First-principles data

compound & system & theory & remark & greatest recoil energy of any of the slab's Cl atoms [eV] \\
\hline
Si0.5Ge0.5(100)-(2×1), with one Cl on each dimer atom & one impact of a neutral 25 eV Ar atom, incident along the normal, aimed at a point 0.1 Å from the highest Si atom, on a line that passes 0.64 Å from Cl 1.9 Å above the top and 0.10 Å from Si at the top, slab at 0 K & r2SCAN molecular dynamics & one trajectory, not a mean & 15.19 \\
initially bare TiN(100), after adding 8.4 Cl per nm² & one impact of a neutral 25 eV Ar atom, normal incidence, impact parameter 1.36 Å to Cl (2.2 Å above the top) and 1.01 Å to N (0.3 Å below the top), slab at 0 K & r2SCAN molecular dynamics & one trajectory, not a mean & 5.50 \\